## SrMg₃SnN₄ (Cm, no. 8)
r2SCAN results
V/N: 14.1 Å³ per atom